When a Ga atom (bonded to 4 O; 3.69 Å from the defect) at interstitial H (charge +1; as a hydroxyl; nearest metals Zn at 2.2 Å, Zn at 2.4 Å, Ga at 2.4 Å, Zn at 2.5 Å and Zn at 2.5 Å) in amorphous multicomponent oxide with In, Ga and Zn cations in a mole ratio of 1:3:2 is calculated with r2SCAN (remark: such values missed their lab check; a learned potential made the glass), the quadrupole coupling C_Q of ⁷¹Ga is 16.1 MHz and the field-gradient asymmetry η is 0.34. When an O atom (bonded to 1 In, 1 Ga and 2 Zn; 2.89 Å from the defect) at an O vacancy holding one H (charge -1; as H on metal; the missing O was bonded to 1 In, 1 Ga and 2 Zn; nearest metals Zn at 2.1 Å, In at 2.3 Å, Zn at 2.3 Å, Ga at 2.5 Å and Ga at 3.4 Å) in amorphous In-Ga-Zn oxide (In:Ga:Zn = 1:1:2) is calculated with r2SCAN (remark: not checked against measurements; a learned potential made the glass; metals trap two of the electrons, and in HSE06 such forms are almost never as stable as charge +1; includes a lasting rearrangement of the glass; without the cell's charged background, about 0.2 eV higher per unit of positive charge; with the core hole its sign may differ), the initial-state O 1s binding-energy shift (relative to its element's mean in the defect-free film) is -0.15 eV and the initial-state O 1s binding-energy shift (relative to the same atom without the defect) is -0.28 eV. We ran scalar-relativistic r2SCAN on an isolated pair of neutral Br and Tl atoms (lowest electronic state found, relative to the separate atoms) (remark: not checked against measurements) and found that its interaction energy (0.8 Å apart) is 638.9 eV, its interaction energy (0.9 Å apart) is 393.3 eV and its interaction energy (1 Å apart) is 245.3 eV. We ran rev-vdW-DF2 on CH₂CH(a) → CH₂C(a) + H(a) on the Rh(111) facet (remark: this method missed its lab check) and found that its activation barrier from the adsorbed reactant is 0.13 eV. When 3-hexyne adsorbed on Mo(110), with half a layer of O in threefold hollows (2×1) (non-dissociative adsorption, θ = 0.89 nm⁻²) is calculated with vdW-DF2 (remark: a bond of the surface opens), the shortest bond from adsorbate C to surface Mo is 2.25 Å. We ran PBE0-D3(BJ)/SMD//B3LYP-D4 on the aqueous cleavage of the Si-Ge bond of Si(SiH3)2(OH)-GeH3 (a cluster model of SiGe) by OH⁻ (3 further explicit waters, etchant at 1 mol/L, direct path with no adduct) (remark: this method missed its lab check; the change with temperature is unreliable; ωB97M-V's barriers for Ge and SiGe are far above those from measured etch rates) and found that its log10 of the Eyring rate per bond in s⁻¹ (80 °C, 1 mol/L of etchant) is 3.2. When an isolated pair of neutral Mg and Rh atoms (lowest electronic state found, relative to the separate atoms) is calculated with scalar-relativistic ωB97M-V (remark: not checked against measurements), the interaction energy (1.1 Å apart) is 57.06 eV, the interaction energy (1.2 Å apart) is 36.03 eV, the interaction energy (1.3 Å apart) is 22.75 eV, the interaction energy (1.4 Å apart) is 14.41 eV, the interaction energy (1.5 Å apart) is 9.120 eV and the interaction energy (1.6 Å apart) is 5.387 eV. When C_N in zinc-blende boron nitride (most stable geometry for each charge state) is calculated with HSE06 (remark: not checked against measurements), the transition level above the valence band top at a hydrostatic volume change of -1.5% (0/-1) is 0.992 eV, the transition level above the valence band top at a hydrostatic volume change of +1.5% (0/-1) is 0.994 eV, the transition level above the valence band top at -2% biaxial strain in the (001) plane in the most favourable orientation (0/-1) is 0.954 eV, the transition level above the valence band top at +2% biaxial strain in the (001) plane in the most favourable orientation (0/-1) is 0.849 eV, the transition level above the valence band top at -1% strain under uniaxial stress along [110] in the most favourable orientation (0/-1) is 0.964 eV and the transition level above the valence band top at +1% strain under uniaxial stress along [110] in the most favourable orientation (0/-1) is 0.957 eV.